First-principles data

[r²SCAN on r²SCAN+rVV10 geometries] amorphous HfO₂ with a surface OH density of 6.7 nm⁻², Hf atom (bonded to 4 Cl, and to 2 O of the surface) of intact adsorbed HfCl4, at a coverage of 0.84/nm² (remark: one small patch, and a learned potential made the glass): initial-state Bader charge of Hf (no core hole) = 2.52 e, net Bader charge of the core-ionized hafnium atom, core-hole charge included = 2.56 e, Bader electrons gained by the adsorbate upon core-hole creation (overestimates the charge transfer) = 0.28